DFT results

When Ag₂CdVS₂Te₂ in Fmm2, No. 42 is calculated with DFT (r2SCAN), the formation energy from the elements is -0.4 eV/atom.
When Pd₃PtSi₂ in I4̄2d, No. 122 is calculated with DFT (r2SCAN), the density is 10.29 g cm⁻³, the ⟨d_NN⟩ is 2.458 Å, the a is 5.596 Å, the lattice parameter c is 11.76 Å, the average distance from Pt to its 10 nearest neighbors is 2.691 Å and the average distance from Pd to its 10 nearest neighbors is 2.694 Å.
When trirutile ZnTa₂O₆ (-1.5% uniaxial strain along [001]) is calculated with DFT (r2SCAN), the static dielectric constant is 37. When unstrained ZnTa2O6 (Pbcn) is measured, the static permittivity is 38 (ceramic, 298 K).
We ran vdW-DF-cx on monoclinic NiP₂ in C2/c, No. 15 (+1.5% biaxial strain in the (010) plane) and found that its elastic strain energy is 5.381 meV/atom and its avg. in-plane stress (+ = tension) is 3.827 GPa.
We ran SCAN on Ca3Sn2PbTe6 in C2/m and found that its formation energy from the elements is -1.1 eV/atom.
We ran hybrid DFT (HSE06) on Sr₄N₂Se in Cmcm, No. 63 and found that its calculated E_g^dir is 1.468 eV.
When ScCu₄Ga in F4̄3m, No. 216 is calculated with r2SCAN+rVV10, the formation energy from the elements is -0.3 eV/atom.
We ran DFT (r2SCAN) on CsKBe₂Br₆ in Cm, No. 8 and found that its a is 14.14 Å, its b-axis lattice constant is 7.420 Å, its lattice parameter c is 6.168 Å, its density is 3.435 g cm⁻³, its ⟨d_NN⟩ is 2.430 Å and its lattice parameter β (conventional cell) is 90.32 deg.
When LuBiO4 in C2/c is calculated with M06-SX, the calculated energy gap is 2.7 eV.
When NiCo₄Pd in P2/m, No. 10 is calculated with N12, the average volume per atom is 11 A^3/atom.
When Ti₂ZnAl in I4/mmm, No. 139 is calculated with HSE12, the calculated energy gap is 0.0 eV.
When IrIn₆ in P4/mmm, No. 123 (-1% biaxial strain in the (001) plane) is calculated with DFT-PBEsol, the density of electronic states g(E) within roughly 0.2 eV on either side of the Fermi level is 0.495 states/eV per atom, the elastic strain energy is 0.768 meV/atom and the avg. in-plane stress (+ = tension) is -0.546 GPa.